First-principles data

compound & symmetry & case & functional & remark & result \\
\hline
CaIrPb2 & Cmcm & +2% biaxial strain in the (001) plane, other dimensions held & PET-OMAD-S (machine-learned potential) & - & energy relative to the unstrained cell 8.151 meV/atom; mean in-plane stress, positive in tension 2.610 GPa \\
Ag1 Au3 Cu1 Sn3 & P3m1 & under biaxial strain of +3% in the (10$\bar{1}$0) plane, other dimensions fixed & r²SCAN & doubtful & energy relative to the unstrained cell 20.68 meV/atom \\
MoMn2Al5 & I4/mmm & -1.5% uniaxial strain along [100] & HSE & doubtful & energy relative to the unstrained cell 1.641 meV/atom; uniaxial stress, positive in tension -2.253 GPa \\
Fe2 Sb3 & R$\bar{3}$c & (0001) plane strained biaxially by -1.5% & SevenNet-0 (machine-learned potential) & doubtful: it relaxed to a cell whose proportions differ from the given one's by over 8% & energy relative to the unstrained cell 1.606 meV/atom; mean in-plane stress, positive in tension -0.778 GPa \\
Ba2 I1 K1 O6 & R$\bar{3}$ & +1.6% [11$\bar{2}$0] uniaxial strain, lateral dimensions fixed & r²SCAN & - & energy relative to the unstrained cell 1.051 meV/atom; uniaxial stress, positive in tension 1.747 GPa \\
Pb4 S1 Te3 & R$\bar{3}$m & (0001) plane strained biaxially by -3% & r²SCAN & - & energy relative to the unstrained cell 12.99 meV/atom; mean in-plane stress, positive in tension -2.163 GPa \\
4H-ZnS & P63mc & +1% biaxial strain in the (11-20) plane, other dimensions held & PET-MAD-S 1.6 (machine-learned potential) & - & energy relative to the unstrained cell 2.141 meV/atom; mean in-plane stress, positive in tension 1.705 GPa \\
dolomite (CaMgC$_2$O$_6$) & - & ε_[11$\bar{2}$0] = -0.8%, uniaxial & GGA-PBEsol & - & energy relative to the unstrained cell 0.296 meV/atom; uniaxial stress, positive in tension -1.118 GPa \\
alpha-Mg$_2$C$_3$ & - & (001) plane strained biaxially by +2% & rSCAN & - & energy relative to the unstrained cell 6.209 meV/atom; mean in-plane stress, positive in tension 4.258 GPa \\
Al1 Ir1 Lu1 & P$\bar{6}$2m & under biaxial strain of -3.6% in the (0001) plane, other dimensions fixed & PET-OMAD-S (machine-learned potential) & - & energy relative to the unstrained cell 42.53 meV/atom; mean in-plane stress, positive in tension -11.54 GPa \\
Ca2Pt2In & C2/c & +1.5% biaxial strain in the (100) plane & SevenNet-0 (machine-learned potential) & - & energy relative to the unstrained cell 1.824 meV/atom; mean in-plane stress, positive in tension 0.744 GPa \\
Ba2 Cd1 N2 & I4/mmm & ε_[110] = +0.5%, uniaxial & MACE-MPA-0 (machine-learned potential) & - & energy relative to the unstrained cell 0.086 meV/atom; uniaxial stress, positive in tension 0.222 GPa \\
Ba1 Cd2 P2 & P$\bar{3}$m1 & (11$\bar{2}$0) plane strained biaxially by -1.5% & PET-OMAD-S (machine-learned potential) & - & energy relative to the unstrained cell 3.799 meV/atom; mean in-plane stress, positive in tension -1.689 GPa \\
Cr1 P4 V3 & Pm & (001) plane strained biaxially by -2% & r²SCAN & doubtful & energy relative to the unstrained cell 9.604 meV/atom \\
Al1 As6 Ga1 In4 & Cm & (001) plane strained biaxially by -0.8% & r²SCAN & - & energy relative to the unstrained cell 1.423 meV/atom; mean in-plane stress, positive in tension -1.055 GPa \\
Pb2CdSnS4 & P4mm & +1.5% biaxial strain in the (001) plane, other dimensions held & WC & - & energy relative to the unstrained cell 5.341 meV/atom; mean in-plane stress, positive in tension 2.296 GPa \\
SrNiSO6 & P312 & +0.5% biaxial strain in the (0001) plane & PET-OMAD-S (machine-learned potential) & - & energy relative to the unstrained cell 0.560 meV/atom; mean in-plane stress, positive in tension 1.576 GPa \\
Ni1 Pt1 Te10 & C2/m & (001) plane strained biaxially by +1% & SevenNet-l3i5 (machine-learned potential) & - & energy relative to the unstrained cell 0.774 meV/atom; mean in-plane stress, positive in tension 0.428 GPa \\
L10 CoPt & P4/mmm & (001) plane strained biaxially by -0.75% & GGA-PBEsol & doubtful & energy relative to the unstrained cell 1.626 meV/atom \\
C2 Nb2 Si1 Ta2 & R3m & (0001) plane strained biaxially by -1.2% & GGA-PBEsol & doubtful & energy relative to the unstrained cell 4.547 meV/atom \\
As1 Ga5 Sb4 & I$\bar{4}$ & (110) plane strained biaxially by +0.75% & GGA-PBEsol & - & energy relative to the unstrained cell 0.782 meV/atom; mean in-plane stress, positive in tension 0.698 GPa \\
Al2 Fe3 Si1 & P$\bar{3}$m1 & under biaxial strain of +2% in the (0001) plane, other dimensions fixed & GGA-PBEsol & doubtful & energy relative to the unstrained cell 13.93 meV/atom \\
antiperovskite Ca3SnO & Pm-3m & -1.5% biaxial strain in the (110) plane & GGA-PBEsol & - & energy relative to the unstrained cell 4.843 meV/atom; mean in-plane stress, positive in tension -2.288 GPa \\
Ba2 I6 Sr1 & P$\bar{6}$2m & +1.6% [11$\bar{2}$0] uniaxial strain, lateral dimensions fixed & GGA-PBEsol & - & energy relative to the unstrained cell 1.163 meV/atom; uniaxial stress, positive in tension 0.634 GPa \\
Fr3RbCu4 & Pmmm & -1% biaxial strain in the (001) plane & r2SCAN+rVV10+SOC & - & energy relative to the unstrained cell 0.629 meV/atom; mean in-plane stress, positive in tension -0.271 GPa \\
Co1 Fe4 In2 & R$\bar{3}$m & ε_[0001] = -0.75%, uniaxial & PET-OMat-S (machine-learned potential) & - & energy relative to the unstrained cell 0.454 meV/atom; uniaxial stress, positive in tension -1.417 GPa \\
Pb5 Se6 Sn1 & P$\bar{3}$m1 & (11$\bar{2}$0) plane strained biaxially by +1% & GFN1-xTB (tight binding) & - & energy relative to the unstrained cell 2.730 meV/atom; mean in-plane stress, positive in tension 1.695 GPa \\
Mg1 Pd4 Sb3 Sr2 & P$\bar{4}$m2 & (100) plane strained biaxially by +1.2% & GGA-PBEsol & doubtful & energy relative to the unstrained cell 2.917 meV/atom \\
Mo3 Se3 Te5 W1 & P3m1 & (0001) plane strained biaxially by +3% & rev-vdW-DF2 & doubtful & energy relative to the unstrained cell 20.56 meV/atom \\
Al3 Ni1 & Pmmm & (001) plane strained biaxially by +0.8% & EAM (force field) & - & energy relative to the unstrained cell 0.745 meV/atom; mean in-plane stress, positive in tension 1.093 GPa \\
CsCl-type CoFe & - & ε_[001] = -0.8%, uniaxial & EAM (force field) & - & energy relative to the unstrained cell 0.170 meV/atom; uniaxial stress, positive in tension -0.597 GPa \\
wurtzite InAs & P6$_3$mc & (10$\bar{1}$0) plane strained biaxially by +1.6% & GFN1-xTB (tight binding) & - & energy relative to the unstrained cell 3.317 meV/atom; mean in-plane stress, positive in tension 1.200 GPa \\